Simulation summary

formula	symmetry	system	method	remark	separation of the boron–nitrogen neighbours most extended by the load when sheared to 24.5% strain [Å]	separation of the boron–nitrogen neighbours most extended by the load when sheared to 28% strain [Å]	separation of the boron–nitrogen neighbours most extended by the load when sheared to 31.5% strain [Å]	separation of the boron–nitrogen neighbours most extended by the load when sheared to 35% strain [Å]	separation of the boron–nitrogen neighbours most extended by the load when sheared to 38.5% strain [Å]	separation of the boron–nitrogen neighbours most extended by the load when sheared to 42% strain [Å]
BN	P63/mmc	layered hexagonal structure, in shear on (10-10) along [-12-10], other stresses relaxed	r2SCAN+rVV10	past the first instability in r2SCAN+rVV10	1.557	1.577	1.600	1.625	1.658	1.686